At the r2SCAN+rVV10 level, C20H24N2O6 [P-1] shows an electron effective mass at 15° from [01−1] of 0.76 m_0, an electron effective mass at 16° from [1−1−1] of 3.0 m_0 and an effective mass of electrons at an angle of 17° to the crystallographic a axis of 8.2 m_0.
At the r2SCAN+rVV10 level, C2H8AgAsF6N2 [Pnma] shows an electron effective mass along the b axis of 1.1 m_0, an electron effective mass along [100] of 3.4 m_0 and a me* along c of 4.5 m_0.
At the DFT (r2SCAN) level, Ba3In2(HPO3)6 [R-3] shows an effective mass of conduction electrons within the a–b plane of 1.3 m_0 and a me* along c of 0.74 m_0.
According to DFT (r2SCAN), Mg2(OH)3Cl [Pnma] has a me* along c of 0.43 m_0, an electron effective mass along [100] of 0.44 m_0 and an electron effective mass along the b axis of 0.45 m_0.
At the r2SCAN+U level, KCeMnWO6 [R3m] shows an effective mass of conduction electrons within the a–b plane of 6.4 m_0 and a me* along c of 7.2 m_0.
At the r2SCAN+rVV10 level, C11H20PPd [P-1] shows an electron effective mass at 6° from the b axis of 1.9 m_0, an electron effective mass at 16° from [1−11] of 9.0 m_0 and an electron effective mass at 18° from [10−1] of 38 m_0.
According to r2SCAN+U+rVV10, CsTlCoBr4 [P21/m] has an electron effective mass me* at 6° from c of 31 m_0 and an electron effective mass m* along a direction tilted 6° from the reciprocal axis a* of 49 m_0.
At the r2SCAN+rVV10 level, Rb2CeAu2Se4 [C2/m] shows an electron effective mass along the b axis of 6.6 m_0.
According to DFT (r2SCAN), YPaV2O8 [I-4m2] has an effective mass of conduction electrons within the a–b plane of 14 m_0 and a me* along c of 1.6 m_0.
At the r2SCAN+rVV10 level, CsDyZnTe3 [Cmcm] shows an electron effective mass along [100] of 0.21 m_0, a me* along c of 1.1 m_0 and an electron effective mass along the b axis of 5.3 m_0.
According to r2SCAN+rVV10, C10H8Br2CdN2 [Pban] has a me* along c of 2.1 m_0, an electron effective mass along [100] of 32 m_0 and an electron effective mass along the b axis of 34 m_0.
When TiO2 (anatase, I41/amd) is measured, the electron mass is 1 m_e (single crystal). At the DFT (r2SCAN) level, baddeleyite-type TiO2 [P21/c] shows an effective mass of electrons at an angle of 5° to the crystallographic a axis of 2.5 m_0, an electron effective mass along the b axis of 3.4 m_0 and an electron effective mass me* at 5° from the (001) normal of 9.9 m_0.